optPBE-vdW gives V4Rh4ZnIn3 (I4mm) (remark: doubtful: the cell and its end members may not have kept one structure) a mixing energy relative to VRhZn and VRhIn in the P4/nmm structure of 6.995 meV per atom.
PBEsol predicts that V4Rh4Zn3In (I4mm) (remark: doubtful: the cell and its end members may not have kept one structure) has a mixing energy relative to VRhZn and VRhIn in the P4/nmm structure of 34.82 meV per atom.